First-principles data

The reaction O-[C6H15Si]* + MoCl5 → O-MoCl4* + [C6H15Si]Cl at a full inhibitor layer of butyl(dimethylamino)dimethylsilane (bound by SiMe2(nBu)(NMe2) + H* → SiC6H15* + C2H7N; 2.7 per nm²) on amorphous Al2O3 with 7.2 OH/nm² (lateral cell area: 1.11 nm²) was studied in rev-vdW-DF2//r2SCAN+rVV10 (remark: not checked against measurements; an unconfirmed saddle; one patch of a glass that a learned potential made; the slab has a lower form), where its TS energy relative to separated reactants equals 1.22 eV and its activation energy from the adsorbed state equals 1.79 eV.